formula  space group  system  method  remark  distance from the C defect atom to the nearest Ni site of the perfect lattice [Å]
trigonal Ni2Al3  P-3m1, #164  C at a vacancy of Ni near Ni on Al's site, on one Al 2d site  DFT (r2SCAN)  another form has nearly the same energy  0.79